{"compound": "B-ditantalum pentoxide", "space_group": "C2/c, No. 15", "system": "interstitial argon", "method": "hybrid DFT (HSE06)", "remark": "the guest may have taken a host atom's site; this charge state isn't settled", "distance from the Ar atom to its nearest neighbour, O (charge +3) [Å]": 2.54}